Calculated properties

When the initial uptake of SiH4 with no inhibitor on (2×1)-reconstructed Ge(100) with each dimer atom capped by a single H compared with amorphous SiO2 bearing 4.1 OH/nm² (precursor pressure at the surface 10 Pa) is calculated with transition-state theory on optB88-vdW//r2SCAN+rVV10 (no better than guessing on published processes) (remark: r2SCAN+rVV10 missed its lab check on sticking probabilities; first steps on ideal surfaces, not a film's selectivity; one patch of a glass that a learned potential made; the slab has a lower form; this approach missed its lab check on selectivity), the common logarithm of the H-terminated Ge to SiO2 uptake-rate ratio at T = 400 °C is -1.1, the common logarithm of the H-terminated Ge to SiO2 uptake-rate ratio at T = 500 °C is -0.8 and the common logarithm of the H-terminated Ge to SiO2 uptake-rate ratio at T = 600 °C is -0.5.